DFT results

Task: estimate the DFT (LDA) result for neutral antisite Ge on the I sublattice (next to 1 Ge and 2 Sr) in a sheet of SrGe2I6 (27 atoms/cell).
Answer: ionization potential 5.22 eV